{"compound": "C3Hf4S", "space_group": "R-3m, rhombohedral", "method": "HSE06", "DOS near EF (about ±0.4 eV) [states/eV per atom]": 0.272}
{"compound": "CuNi4Pt5", "space_group": "P4/mmm, tetragonal", "method": "LDA+SOC", "DOS near EF (about ±0.4 eV) [states/eV per atom]": 1.533, "maximum local spin moment [μ_B]": 0.254, "max. abs. orbital moment on a single atom [μ_B]": 0.022}
{"compound": "IrLaNSi", "space_group": "P4/nmm, tetragonal", "system": "Sb_Si defect, 1 out of 8", "method": "BEEF-vdW", "DOS near EF (about ±0.4 eV) [states/eV per atom]": 0.329}
{"compound": "Zr4Zn2In5", "space_group": "P2/m", "system": "Hg substituting for Zn, 25% Hg", "method": "HSE12s", "DOS near EF (about ±0.4 eV) [states/eV per atom]": 0.358}
{"compound": "C3Si5", "space_group": "P3m1, trigonal", "system": "neutral V_Si defect (site 3 of 5), 32-site supercell", "method": "r²SCAN", "DOS near EF (about ±0.4 eV) [states/eV per atom]": 0.098}
{"compound": "MoRu2Ni2", "space_group": "Fmm2", "method": "PBEsol", "DOS near EF (about ±0.4 eV) [states/eV per atom]": 1.227, "shear modulus (VRH average) [GPa]": 119.4, "modulus of elasticity (Hill average) [GPa]": 313.7, "Poisson's ratio from the Hill-averaged bulk and shear moduli": 0.313, "aggregate compressional wave velocity VP [km s⁻¹]": 6.331, "S-wave velocity of the polycrystalline material [km s⁻¹]": 3.300}
{"compound": "Au5HfZn4", "space_group": "P4/mmm, tetragonal", "method": "BEEF-vdW", "DOS near EF (about ±0.4 eV) [states/eV per atom]": 0.393}
{"compound": "B2LaOs2", "space_group": "Fddd, orthorhombic", "system": "C_B defect, 1 out of 12", "method": "HSE12s", "DOS near EF (about ±0.4 eV) [states/eV per atom]": 0.278}
{"compound": "GaMgPt2", "space_group": "I4/mmm, tetragonal", "system": "neutral V_Ga defect, 32-site supercell", "method": "HSEsol", "DOS near EF (about ±0.4 eV) [states/eV per atom]": 0.181}
{"compound": "MgPd5Ga", "space_group": "P4/mmm", "method": "LDA", "DOS near EF (about ±0.4 eV) [states/eV per atom]": 0.737}
{"compound": "In3Mg12Pt", "space_group": "P4/mmm, tetragonal", "system": "Sn_In defect (site 2 of 2), 1 out of 6", "method": "PBEsol", "DOS near EF (about ±0.4 eV) [states/eV per atom]": 0.410}
{"compound": "In8S3Se2Te3", "space_group": "Cm, monoclinic", "method": "r2SCAN+SOC", "DOS near EF (about ±0.4 eV) [states/eV per atom]": 0.363}
{"compound": "Al2Hf3", "space_group": "P4_2/mnm, tetragonal", "method": "PBEsol", "DOS near EF (about ±0.4 eV) [states/eV per atom]": 0.928}
{"compound": "IrLa8Pt2Ru", "space_group": "P2/m, monoclinic", "system": "Au_Pt defect, 1 out of 8", "method": "r²SCAN", "DOS near EF (about ±0.4 eV) [states/eV per atom]": 0.881}
{"compound": "NbPt8", "space_group": "I4/mmm", "method": "AM05", "DOS near EF (about ±0.4 eV) [states/eV per atom]": 0.823}
{"compound": "Rh", "space_group": "Fm-3m, cubic", "system": "Mo_Rh defect, 1 out of 27", "method": "r2SCAN+rVV10", "DOS near EF (about ±0.4 eV) [states/eV per atom]": 1.179}
{"compound": "Pt2S2Se4Ti", "space_group": "P-3m1, trigonal", "system": "I_Se defect (site 1 of 2), 1 out of 16", "method": "rVV10", "DOS near EF (about ±0.4 eV) [states/eV per atom]": 0.504}
{"compound": "BCo2", "space_group": "I4/mcm, tetragonal", "system": "Pd_Co defect, 1 out of 16", "method": "r²SCAN", "DOS near EF (about ±0.4 eV) [states/eV per atom]": 0.654, "spin polarization near the Fermi level [%]": -61.85, "total spin magnetic moment of the cell [μ_B]": 20.7, "maximum local spin moment [μ_B]": 1.552}
{"compound": "AlLuPt", "space_group": "Pnma, orthorhombic", "system": "Zr_Lu defect, 1 out of 8", "method": "HSE06", "DOS near EF (about ±0.4 eV) [states/eV per atom]": 0.378}
{"compound": "YSc2", "space_group": "P-3m1", "method": "HSE06", "DOS near EF (about ±0.4 eV) [states/eV per atom]": 1.313}
{"compound": "BaMg6Ag4", "space_group": "P-6m2", "method": "r²SCAN", "DOS near EF (about ±0.4 eV) [states/eV per atom]": 0.514}
{"compound": "Co3FeIr4", "space_group": "C2/m, monoclinic", "method": "r2SCAN+rVV10", "DOS near EF (about ±0.4 eV) [states/eV per atom]": 1.161, "spin polarization near the Fermi level [%]": -9.12, "maximum local spin moment [μ_B]": 3.181}
{"compound": "Mo10PSi5", "space_group": "C2, monoclinic", "system": "neutral V_Mo defect (6-fold site), 32-site supercell", "method": "WC", "DOS near EF (about ±0.4 eV) [states/eV per atom]": 0.646}
{"compound": "AlAs4In6P3", "space_group": "Cm, monoclinic", "method": "HSE12s", "DOS near EF (about ±0.4 eV) [states/eV per atom]": 0.357}